| Compound | Space group | Theory | Zr-4d N(E<sub>F</sub>) per eV per Zr atom | Ru-4d N(E<sub>F</sub>) per eV per Ru atom | O-2p N(E<sub>F</sub>) per eV per O atom |
|---|---|---|---|---|---|
| orthorhombic Zr<sub>3</sub>RuO | No. 63 | r2SCAN | 0.57 | 0.46 | 0.043 |